cubic AlWTi₂ (space group Fm-3m) | hybrid DFT (HSE06) (remark: doubtful: it includes the strain energy of another functional's geometry) | formation enthalpy: -0.27 eV/atom
tetragonal CrMn₂CGe (space group I4/mcm) | DFT-PBEsol (remark: doubtful) | formation enthalpy: -0.17 eV/atom
ScPdCu (space group Cmcm) | MACE-MPA-0 (machine-learned potential) | formation enthalpy: -0.59 eV/atom
cubic RhAsTe (space group P2₁3) | BEEF-vdW | formation enthalpy: -0.44 eV/atom
Rb2AgPS4 (space group P-1) | DFT-PBEsol | formation enthalpy: -0.78 eV/atom
Sc4AlAs3Se3 (space group Pmm2) | DFT-PBEsol | formation enthalpy: -0.95 eV/atom
ZrMoO4 (space group Cmmm) | hybrid DFT (HSE06) (remark: doubtful: it includes the strain energy of another functional's geometry) | formation enthalpy: -2.64 eV/atom
orthorhombic HgS (space group Pmmn) | PET-OMat-S (machine-learned potential) | formation enthalpy: -0.07 eV/atom; vs measured: HgS (P3121): formation enthalpy -58.2 kJ/mol, or -0.302 eV/atom (298 K, red form)
tetragonal Ni₄Pd₄Mn (space group I4/mmm) | MACE-MPA-0 (machine-learned potential) | formation enthalpy: -0.05 eV/atom
orthorhombic Al₂PdFe₂B₂ (space group Cmmm) | PET-OMat-S (machine-learned potential) | formation enthalpy: -0.52 eV/atom
tetragonal ordered Rb₀.₈K₀.₂F (space group I4/mmm) | hybrid DFT (HSE06) | formation enthalpy: -2.73 eV/atom
hexagonal Ga₅PtSc₃ (space group P-62m) | DFT (r2SCAN) | formation enthalpy: -0.88 eV/atom
CsRbSb2S4 (space group C2) | optPBE-vdW (remark: doubtful: it includes the strain energy of another functional's geometry) | formation enthalpy: -0.87 eV/atom
Hf4IrAs (space group P4/mcc) | r²SCAN+rVV10 | formation enthalpy: -0.79 eV/atom
monoclinic InSeF (space group C2/m) | DFT (LDA) | formation enthalpy: -1.49 eV/atom
rhombohedral ordered MoTe₀.₂₅S₁.₇₅ (space group R3m) | r²SCAN+rVV10 | formation enthalpy: -0.95 eV/atom
monoclinic Pd₄Fe₂SeS₃ (space group Cm) | DFT (r2SCAN) (remark: doubtful: it includes the strain energy of another functional's geometry) | formation enthalpy: -0.24 eV/atom
monoclinic Na₂CN₂ (space group C2/m) | rev-vdW-DF2 (remark: doubtful: it includes the strain energy of another functional's geometry) | formation enthalpy: -0.55 eV/atom
monoclinic LaBa₃O₄ (space group C2/m) | SevenNet-0 (machine-learned potential) | formation enthalpy: -2.68 eV/atom
orthorhombic NiRh₂Cs₂S₄ (space group Fmmm) | DFT (LDA) (remark: doubtful: it includes the strain energy of another functional's geometry) | formation enthalpy: -0.87 eV/atom
monoclinic PbCaBa₂Se₄ (space group P2/m) | hybrid DFT (HSE06) | formation enthalpy: -1.83 eV/atom
monoclinic Pt₂TaZr₃Ge₄ (space group Cm) | hybrid DFT (HSE06) | formation enthalpy: -0.84 eV/atom
monoclinic GaIn₂Ag₃Se₆ (space group C2/m) | DFT (r2SCAN) | formation enthalpy: -0.42 eV/atom
orthorhombic InBaSb (space group Pnma) | DFT (r2SCAN) | formation enthalpy: -0.92 eV/atom